DFT results

[DFT (LDA)] wurtzite GaN co-doped with Sr (25% of cation sites) and Si (25% of cation sites), zero stress, single Ga24Sr12Si12N48 SQS, monodomain state (remark: not checked against measurements): piezoelectric constant e31 = -0.34 C m⁻², piezoelectric constant e15 = -0.27 C m⁻², e31,f = -0.56 C m⁻²